DFT results

## Fe5PtNi4 in P4/mmm
PBEsol results
lattice parameter along the a axis: 2.543 Å
cell length c: 17.62 Å
mass density: 10.34 g/cm^3
mean nearest-neighbour distance: 2.489 Å

## Nb3V2N5 in I4/mmm, -1.5% biaxial strain in the (001) plane
PBEsol results
lattice parameter along the a axis: 2.982 Å
cell length c: 21.58 Å
mass density: 7.799 g/cm^3
mean nearest-neighbour distance: 2.092 Å
distance from niobium to the closest atom in its first coordination shell: 2.108 Å
distance from Nb to its farthest first-shell neighbor: 2.275 Å

## Cu$_{5}$Ge$_{2}$ in R$\bar{3}$m, no. 166, biaxially strained by -2.4% in the (0001) plane
PBE results
lattice parameter along the a axis: 4.028 Å
cell length c: 20.43 Å
mass density: 8.035 g/cm^3
mean nearest-neighbour distance: 2.468 Å
distance from germanium to the closest atom in its first coordination shell: 2.460 Å
distance from Ge to its farthest first-shell neighbor: 2.898 Å

## Sr$_{3}$ZrHfTiO$_{9}$ in Amm2, no. 38, at p = 6 GPa
r2SCAN results
lattice parameter along the a axis: 4.022 Å
b: 5.671 Å
cell length c: 17.06 Å
mass density: 6.183 g/cm^3
mean nearest-neighbour distance: 2.115 Å
distance from strontium to the closest atom in its first coordination shell: 2.648 Å

## In$_{3}$GaAl$_{2}$Sb$_{6}$ in Cm, no. 8, under uniaxial strain of -2.4% in the [100] direction
PBEsol results
lattice parameter along the a axis: 14.51 Å
b: 4.501 Å
cell length c: 12.71 Å
mass density: 5.282 g/cm^3
mean nearest-neighbour distance: 2.685 Å
distance from indium to the closest atom in its first coordination shell: 2.771 Å

## WTiO$_{4}$ in C2/m, no. 12, biaxially strained by -1% in the (001) plane
PBE results
lattice parameter along the a axis: 9.829 Å
b: 3.783 Å
cell length c: 7.968 Å
mass density: 7.010 g/cm^3
mean nearest-neighbour distance: 1.954 Å
distance from titanium to the closest atom in its first coordination shell: 1.919 Å

## InGa$_{5}$P$_{3}$As$_{3}$ in Cm, no. 8, biaxially strained by -1.5% in the (001) plane
PBEsol results
lattice parameter along the a axis: 14.51 Å
b: 3.905 Å
cell length c: 9.581 Å
mass density: 4.964 g/cm^3
mean nearest-neighbour distance: 2.387 Å
distance from phosphorus to the closest atom in its first coordination shell: 2.332 Å

## Mg$_{3}$ZnO$_{4}$ in R3m, no. 160, biaxially strained by +1% in the (0001) plane
PBE results
lattice parameter along the a axis: 3.037 Å
cell length c: 60.02 Å
mass density: 4.204 g/cm^3
mean nearest-neighbour distance: 2.142 Å
distance from zinc to the closest atom in its first coordination shell: 2.160 Å
distance from Zn to its farthest first-shell neighbor: 2.171 Å

## Sn5S4Se in Immm, +2% biaxial strain in the (001) plane
PBE results
lattice parameter along the a axis: 4.247 Å
b: 6.016 Å
cell length c: 20.52 Å
mass density: 5.072 g/cm^3
mean nearest-neighbour distance: 2.937 Å
distance from selenium to the closest atom in its first coordination shell: 3.008 Å

## BiRuO$_{3}$ in R3c, no. 161
PBEsol results
lattice parameter along the a axis: 5.734 Å
cell length c: 12.41 Å
mass density: 10.09 g/cm^3
mean nearest-neighbour distance: 2.098 Å
distance from bismuth to the closest atom in its first coordination shell: 2.358 Å
distance from Bi to its farthest first-shell neighbor: 2.447 Å

## hcp La, biaxially strained by +1.6% in the (0001) plane
r2SCAN results
lattice parameter along the a axis: 3.884 Å
cell length c: 5.954 Å
mass density: 5.930 g/cm^3
mean nearest-neighbour distance: 3.727 Å
distance from lanthanum to the closest atom in its first coordination shell: 3.727 Å
distance from La to its farthest first-shell neighbor: 3.884 Å
lab value: unstrained La (hcp, P63/mmc): density 6.17 g/cm³

## rock-salt CaO in Fm$\bar{3}$m, no. 225, at p = 6 GPa
r2SCAN results
lattice parameter along the a axis: 4.736 Å
mass density: 3.507 g/cm^3
mean nearest-neighbour distance: 2.368 Å
distance from oxygen to the closest atom in its first coordination shell: 2.368 Å
distance from O to its farthest first-shell neighbor: 2.368 Å
volume change: -4.526 %
lab value: CaO (cubic, Fm-3m) at ambient pressure: density 3.34 g/cm³ (298 K); CaO (face-centred cubic, Fm-3m) at ambient pressure: a = 4.797 Å